First-principles data

Crystal & Symmetry & Case & Theory & Result \\
\hline
strontium zinc fluoride (SrZnF₄) & Cmc2₁, #36 & at the lattice parameters of BaZnF₄ & HSE06@PBE & calculated lowest direct band-gap energy E_dir 6.852 eV \\
indium chromium oxide (InCrO₃) & R3c, #161 & under biaxial strain of +1% in the (101̄0) plane & MACE-MPA-0 (machine-learned potential) & atomic volume 11.6 Å3/atom \\
lanthanum lutetium aluminum oxide (LaLuAl₂O₆) & I4̄2m, #121 & +1% strain applied along the [110] axis & DFT-PBE & atomic volume 10.7 Å3/atom \\
Ga2S2Te & I41md & - & HSE06@PBE & calculated lowest direct band-gap energy E_dir 3.065 eV \\